{"formula": "SrCu2O2", "sg": "I41/amd", "xc": "r²SCAN", "m_h* (ab plane) [m0]": 1.4, "m_h* along c [m0]": 5.2}
{"formula": "CoAuSb6", "sg": "C2/m", "xc": "r²SCAN+rVV10", "Co magnetic moment [μB]": 0.57, "Au magnetic moment [μB]": 0.03}
{"formula": "SrLaPd2As2", "sg": "P-3m1", "xc": "r²SCAN", "intraband plasma frequency [eV]": 3.55, "root-mean-square Fermi velocity [×10⁵ m/s]": 6.82, "ρλ [×10⁻¹⁶ Ω m²]": 27.2, "lowest Drude plasma frequency [eV]": 0.54, "maximum plasma frequency [eV]": 4.33, "ρ_0λ along the best axis [×10⁻¹⁶ Ω m²]": 18.3}
{"formula": "ScAu2Zn2", "sg": "P21/m", "xc": "r²SCAN", "average QTAIM charge of Sc [e]": 1.63, "average QTAIM charge of Au [e]": -1.03, "average QTAIM charge of Zn [e]": 0.21}
{"formula": "Sc6RuGa5", "sg": "Cmmm", "xc": "r²SCAN", "ρλ product along the least favorable axis [×10⁻¹⁶ Ω m²]": 42.1}
{"formula": "La2TiPt4Ge3", "sg": "P-4m2", "xc": "r²SCAN", "Ti-projected spin moment magnitude from a calculation with spin-orbit coupling [μB]": 0.32}
{"formula": "Y2Ir2In3", "sg": "C2/m", "xc": "r²SCAN", "electric field gradient (EFG) V_zz at yttrium nuclei [×10²¹ V/m²]": -7.14, "Y quadrupolar asymmetry parameter η_Q": 0.40}
{"formula": "ScNi2RuB", "sg": "P4/mmm", "xc": "r²SCAN", "average imaginary part of the interband relative permittivity (800–2500 nm)": 36}
{"formula": "Au4Ge", "sg": "Cmmm", "xc": "r²SCAN", "average QTAIM charge of Au [e]": -0.16, "average QTAIM charge of Ge [e]": 0.62}
{"formula": "Na2BiIO6", "sg": "P21/c", "xc": "r²SCAN", "O 2p orbital occupancy per atom": 5.0, "occupied O 2p band center relative to the valence band maximum [eV]": -2.56}
{"formula": "V3P", "sg": "P42/n", "xc": "r²SCAN", "ρλ product along the least favorable axis [×10⁻¹⁶ Ω m²]": 28.4}
{"formula": "weberite-type Ag2NiGaF7", "xc": "r²SCAN+U", "band gap pressure coefficient [meV/GPa]": -23.3, "computed band-gap deformation potential dE_g/d ln V [eV]": 2.01, "computed change in the smallest direct energy gap per unit volumetric strain [eV]": 1.89, "slope of ln(magnetic moment) vs. ln(volume)": -0.01, "bulk modulus B [GPa]": 86.3}
{"formula": "La6ZnIn5", "sg": "Cmmm", "xc": "r²SCAN", "ρλ product along the least favorable axis [×10⁻¹⁶ Ω m²]": 30.1}
{"formula": "Y3CoRh", "sg": "P21/m", "xc": "r²SCAN", "Y 4d orbital occupancy per atom": 2.0, "centre of gravity of the occupied Y 4d states with respect to the Fermi energy [eV]": -1.89, "Co 3d orbital occupancy per atom": 7.9, "centre of gravity of the occupied Co 3d states with respect to the Fermi energy [eV]": -2.09, "Rh 4d orbital occupancy per atom": 8.4, "centre of gravity of the occupied Rh 4d states with respect to the Fermi energy [eV]": -2.56}
{"formula": "ScIn2", "sg": "Cmmm", "xc": "r²SCAN", "absorption cross section per unit volume of a small sphere in water from 400 to 700 nm [μm²/μm³]": 14, "absorption cross section per unit volume of a small sphere in water from 700 to 1350 nm [μm²/μm³]": 4.5}
{"formula": "Zr2N2Se", "sg": "Immm", "xc": "r²SCAN", "average QTAIM charge of Zr [e]": 2.33, "average QTAIM charge of N [e]": -1.70, "average QTAIM charge of Se [e]": -1.25}